Formula & Space group & Functional & Remark & Energy of mixing from Ba2SrIn2As4 and Ba2SrIn2P4 in the C2/m structure [meV/atom] \\
\hline
Ba$_2$SrIn$_2$As$_3$P & Cm & rev-vdW-DF2 & doubtful: it includes the strain energy of another functional's geometry & 5.641 \\